Formula & Space group & System & Method & Result \\
\hline
Pt$_{3}$Mg$_{2}$Ca & P4/mmm, #123 & on the lattice of CaMg2Au3 & DFT-HSE06 & computed band gap 0.00 eV \\
ordered SrS$_{0.5}$Se$_{0.5}$ & P4/mmm, #123 & -1.5% biaxial strain in the (110) plane & DFT-PBEsol & volume 27.5 Å³ per atom \\